First-principles data

| Formula | Symmetry | Method | Calculated lowest direct G₀W₀ quasiparticle gap including SOC [eV] | Calculated offset of the smallest direct gap above the band gap in G0W0 with SOC [eV] |
|---|---|---|---|---|
| ordered CdTe<sub>0.75</sub>S<sub>0.25</sub> | No. 156 | G₀W₀@r2SCAN (with r2SCAN's spin-orbit coupling added) | 1.07 | 0.00 |